Within PBEsol+D3, the Sr-Mg-Zn compound SrMgZn4 in P6/mmm, #191 is found to have a density of states within about 0.2 eV of the Fermi level of 0.411 states/eV per atom.
HfZrNiSi3 (hafnium zirconium nickel silicide) in Amm2, #38 was studied in DFT-PBEsol, where its density of states within about 0.2 eV of the Fermi level equals 0.594 states/eV per atom, its shear modulus (Hill average) equals 63.98 GPa, its Young's modulus (Hill average) equals 165.4 GPa, its Poisson's ratio (Hill average) equals 0.293, its longitudinal speed of sound in a polycrystal equals 5.503 km/s and its transverse speed of sound in a polycrystal equals 2.979 km/s.